First-principles data

| Compound | System | Functional | Remark | Result |
|---|---|---|---|---|
| 4H-SiC | Si–F defect pair (Si_C–F_C), 4H polytype, charge 0, spin 1/2, on the quasi-cubic site of C and the quasi-cubic site of C, about C1 symmetry, nucleus: Si with 3 C at 1.86 to 1.88 Å, with the most spin | DFT-HSE06 | - | net spin on the atom (in its Voronoi cell) 0.414 electrons; net s spin on the atom (in its PAW sphere) 0.047 electrons; net p spin on the atom (in its PAW sphere) 0.168 electrons; net d spin on the atom (in its PAW sphere) 0.004 electrons |
| amorphous Si2N2O with 1.7 NH2, 3.4 OH and 3.4 NH per nm² | C atom (bonded to 3 H and C; one of 2 alike) of intact adsorbed acetone, coverage 0.85 per nm² | r2SCAN on r2SCAN+rVV10 geometries | one small patch, and a learned potential made the glass; the surface is metastable, as it has a lower form | Bader charge of C (ground state) -0.02 e; Bader charge of C (with the core hole, counting its charge) -1.11 e; adsorbate's gain of Bader electrons with the core hole (which overstates the charge transfer) 0.19; range of the initial-state C 1s shifts over the like atoms (highest less lowest) 0.27 eV |
| the reaction CH2C* → CH2* + C* on Al-terminated NiAl(100) | - | harmonic transition-state theory on rev-vdW-DF2 | this method missed its lab check on barriers | log10 of the forward rate constant in s⁻¹ (200 °C) -1.4; log10 of the forward rate constant in s⁻¹ (300 °C) 1.1; log10 of the forward rate constant in s⁻¹ (400 °C) 2.9; log10 of the backward rate constant in s⁻¹ (300 °C, per site at unit coverages) -6.4 |
| gas-phase dissociative electron attachment e⁻ + SbH2(OSiMe3) → SbH(OSiMe3)⁻ + H | - | r2SCAN-D4//ωB97X-D3(BJ) | not checked against measurements | thermochemical threshold energy at 0 K 1.36 eV |